First-principles data

Q: What does DFT (PBEsol) give for Ca2NiN2 (C2/m)?
A: The mean distance from the Ni site to its 3 nearest neighbours is 1.851 Å.